First-principles data

Task: estimate the DFT-PBEsol result for Mg2HgZn3O6 (C2).
Answer: average distance d_avg from Mg to the 4 nearest atoms 1.970 Å and average distance d_avg from Hg to the 4 nearest atoms 2.243 Å

Task: estimate the DFT-PBEsol result for In2Ga2MgCdO8 (Pm).
Answer: average distance d_avg from Mg to the 4 nearest atoms 1.974 Å and average distance d_avg from Cd to the 4 nearest atoms 2.160 Å

Q: What does DFT-PBE give for MgZn3O4 (Amm2)?
A: The average distance d_avg from Mg to the 4 nearest atoms is 1.986 Å.

Task: estimate the DFT-PBEsol result for Mg2Cd2SSeTe2 (Pmm2).
Answer: average distance d_avg from Mg to the 4 nearest atoms 2.649 Å

Task: estimate the DFT-PBEsol result for Mg3ZnSSeTe2 (Pm).
Answer: average distance d_avg from Mg to the 4 nearest atoms 2.642 Å and average distance d_avg from Zn to the 4 nearest atoms 2.544 Å